palmierite-type Ba3V2O8 | r2SCAN0 | highest phonon at Γ with LO-TO splitting 978 cm⁻¹
double perovskite Cs2NaFeCl6 | PBE+U | highest phonon at Γ with LO-TO splitting 274 cm⁻¹
orthorhombic Al2W3O12 | PBE+D3 (remark: D3 may have made this false) | highest phonon at Γ with LO-TO splitting 1032 cm⁻¹
corundum-type Mg4Ta2O9 (space group P-3c1) | r2SCAN, harmonic | highest phonon at Γ with LO-TO splitting 818 cm⁻¹
BiMnO3 (space group C2/c) | RPBE (remark: the same as without the splitting, since it is a metal in RPBE) | highest phonon at Γ with LO-TO splitting 497 cm⁻¹
o-TbMnO3 | r²SCAN (remark: with HSE06's ε∞) | highest phonon at Γ with LO-TO splitting 730 cm⁻¹
spinel Ag2MoO4 | r2SCAN+D4 | highest phonon at Γ with LO-TO splitting 869 cm⁻¹
ZrS3 (space group P21/m) | PBE+D3 | highest phonon at Γ with LO-TO splitting 514 cm⁻¹
SbSeI (space group Pnma) | HSE06+D3 | highest phonon at Γ with LO-TO splitting 231 cm⁻¹
B1 BaO | PBE | highest phonon at Γ with LO-TO splitting 383 cm⁻¹ | LO phonon at Γ 383 cm⁻¹ [measured: zone-centre LO phonon = 440 cm⁻¹]
EuF2 (space group Fm-3m) | PBEsol+U, on the crystal relaxed again in that, with a U of 8.8 eV on Eu | highest phonon at Γ with LO-TO splitting 348 cm⁻¹ | LO phonon at Γ 348 cm⁻¹ [measured: zone-centre LO phonon = 347 cm⁻¹ (fluorite, 298 K)]
BiCu3S3 (space group P212121) | r2SCANh | highest phonon at Γ with LO-TO splitting 345 cm⁻¹